Computed values

## BaCaAg2Zn2 (space group P-3m1)
HSE06 hybrid DFT results
lowest optical phonon at the zone centre (negative if imaginary): 57.25 cm⁻¹

## monoclinic silver metaborate (space group Cc, #9)
r2SCAN meta-GGA results
lowest optical phonon at the zone centre (negative if imaginary): 51.58 cm⁻¹
mean electronic relative permittivity: 3.293
long-wavelength refractive index (mean over directions): 1.815

## Sc2O3 (space group P63/mmc)
r2SCAN meta-GGA results
lowest optical phonon at the zone centre (negative if imaginary): 103.4 cm⁻¹

## orthorhombic Li2Ga (space group Cmcm, #63), -1% uniaxial strain along [010]
DFT (PBEsol) results
lowest optical phonon at the zone centre (negative if imaginary): 66.00 cm⁻¹

## trigonal Sc3As2S (space group P-3m1, #164), +3.6% biaxial strain in the (0001) plane, other dimensions held
DFT (PBEsol) results
lowest optical phonon at the zone centre (negative if imaginary): 105.8 cm⁻¹

## trigonal SrRu2O6 (space group P-31m, #162), -4.5% biaxial strain in the (0001) plane, other dimensions held
r2SCAN meta-GGA results
lowest optical phonon at the zone centre (negative if imaginary): 38.98 cm⁻¹

## trigonal MgHgTe2 (space group P3m1, #156)
r2SCAN meta-GGA results
lowest optical phonon at the zone centre (negative if imaginary): 27.59 cm⁻¹
mean lattice thermal conductivity at 300 K: 2.063 W/(m K)
lattice thermal conductivity across the c axis at 300 K: 2.293 W/(m K)
lattice thermal conductivity along the c axis at 300 K: 1.601 W/(m K)
mean lattice thermal conductivity at 300 K with a single isotope of each element: 2.081 W/(m K)

## tetragonal Ba2Y2LiAg3 (space group I4mm, #107), -1.5% uniaxial strain along [001], other dimensions held
MACE-MPA-0 (machine-learned potential) results
lowest optical phonon at the zone centre (negative if imaginary): 41.65 cm⁻¹

## orthorhombic Mg4Sc4ZnAg (space group Cmmm, #65)
SevenNet-l3i5 (machine-learned potential) results
remark: doubtful: it relaxed to a cell whose proportions differ from the given one's by over 8%
lowest optical phonon at the zone centre (negative if imaginary): 72.77 cm⁻¹

## TiIrRhCu (space group Pmmm)
PET-OMAD-S (machine-learned potential) results
lowest optical phonon at the zone centre (negative if imaginary): 140.1 cm⁻¹

## rhombohedral In2Al5Sb4As3 (space group R3m, #160), at 3 GPa
r2SCAN meta-GGA results
lowest optical phonon at the zone centre (negative if imaginary): 27.24 cm⁻¹

## Al3B2As5 (space group Imm2), +3% biaxial strain in the (100) plane
DFT (PBEsol) results
lowest optical phonon at the zone centre (negative if imaginary): 74.98 cm⁻¹

## LaAu2Sn2 (space group I4/mmm)
HSE06 hybrid DFT results
lowest optical phonon at the zone centre (negative if imaginary): -36.80 cm⁻¹

## rhombohedral Si3Ge7 (space group R3m, #160), -1% biaxial strain in the (0001) plane
PET-OMat-S (machine-learned potential) results
lowest optical phonon at the zone centre (negative if imaginary): 47.36 cm⁻¹

## D022 VNi3, +1.6% uniaxial strain along [001], other dimensions held
r2SCAN meta-GGA results
lowest optical phonon at the zone centre (negative if imaginary): 204.4 cm⁻¹

## tetragonal FeRu3Al4 (space group P4/mmm, #123)
DFT (PBEsol) results
lowest optical phonon at the zone centre (negative if imaginary): 107.4 cm⁻¹

## 2H-gold
r2SCAN meta-GGA results
lowest optical phonon at the zone centre (negative if imaginary): 33.74 cm⁻¹

## Ga5AsSb4 (space group Cm), on the lattice of In5AsSb4
DFT (PBEsol) results
lowest optical phonon at the zone centre (negative if imaginary): 52.74 cm⁻¹

## tetragonal MgAl2Se4 (space group I-42m, #121)
rev-vdW-DF2 results
lowest optical phonon at the zone centre (negative if imaginary): 87.80 cm⁻¹
mean lattice thermal conductivity at 300 K: 10.58 W/(m K)
lattice thermal conductivity across the c axis at 300 K: 12.88 W/(m K)
lattice thermal conductivity along the c axis at 300 K: 5.992 W/(m K)
mean lattice thermal conductivity at 300 K with a single isotope of each element: 11.14 W/(m K)

## MgHg3Se3Te (space group P3m1)
AM05 results
lowest optical phonon at the zone centre (negative if imaginary): 20.99 cm⁻¹

## fluorite cadmium(II) fluoride, -2.25% uniaxial strain along [111]
r2SCAN meta-GGA results
lowest optical phonon at the zone centre (negative if imaginary): 224.5 cm⁻¹

## MoIr3 (space group P63/mmc), +1.2% biaxial strain in the (11-20) plane
PET-MAD-S 1.6 (machine-learned potential) results
lowest optical phonon at the zone centre (negative if imaginary): 87.05 cm⁻¹

## monoclinic MoBiAs (space group C2/m, #12)
r2SCAN meta-GGA results
lowest optical phonon at the zone centre (negative if imaginary): 45.00 cm⁻¹

## trigonal MgPb2SSe2 (space group P3m1, #156)
PET-OMat-S (machine-learned potential) results
lowest optical phonon at the zone centre (negative if imaginary): 43.91 cm⁻¹